With r2SCAN, we obtain for an atomically thin sheet of Ga4TeSe2S a mean distance to the nearest neighbour of 2.444 Å, a height between the outermost atoms of 4.952 Å, a lattice constant a of 3.813 Å, a lattice constant b of 6.576 Å and a mean distance from the Ga site to its 4 nearest neighbours of 2.474 Å. Calculations on SnSiO4 in Cmmm (-1.5% biaxial strain in the (001) plane) with LDA yield a computed smallest direct gap of 2.675 eV.